Calculated properties

Task: estimate the evGW0@r2SCAN result for PbHg4Se4Te (I-4m2, #119).
Answer: calculated min. direct gap 0.321 eV

Q: What does DFT-LDA give for LiSn2I5 (C2, #5) (remark: without LO-TO splitting)?
A: The maximum zone-center phonon frequency (no LO-TO splitting) is 254 cm^-1.

Q: What does PET-MAD-S 1.6 (machine-learned potential) give for TaNb4W (C2/m, #12)?
A: The heat of formation is -0.01 eV atom⁻¹.

Q: What does MN15-L give for CsHS (P21/m, #11)?
A: The calculated band gap is 2.82 eV.

Q: What does r2SCAN meta-GGA give for Cs2SnCl4IBr (I4mm, #107)?
A: The volume per atom is 35.4 Å³/atom.

Q: What does DFT (PBEsol) give for CdIn2SiAs2P2 (Fmm2, #42) (remark: doubtful)?
A: The relative permittivity ε_r (electronic contribution, averaged over directions) is 12.77 and the direction-averaged n(0) is 3.574.

Task: estimate the PET-OMat-S (machine-learned potential) result for Cu10SnGe (C2/m) (at 6 GPa).
Answer: lowest Γ-point phonon frequency excluding acoustic modes (imaginary reported as negative) 85.30 cm^-1

Q: What does r2SCAN meta-GGA give for PdCaF6 (R-3, #148)?
A: The lowest Γ-point phonon frequency excluding acoustic modes (imaginary reported as negative) is 111.9 cm^-1.

Q: What does AM05 give for Hf6N2O (P-31m, #162)?
A: The volume per atom is 14.8 Å³/atom.

Q: What does HSE06 hybrid DFT give for TaNbVSi6 (P2, #3)?
A: The electronic DOS in a window of about ±0.2 eV centered on the Fermi energy is 0.310 states/eV per atom.

Q: What does HSE12s+SOC give for Hf3C2N (P-3m1, #164)?
A: The electronic DOS in a window of about ±0.2 eV centered on the Fermi energy is 0.127 states/eV per atom.

Q: What does DFT (PBEsol) give for Li2InAlSe4 (I-4, #82)?
A: The calculated min. direct gap is 2.166 eV.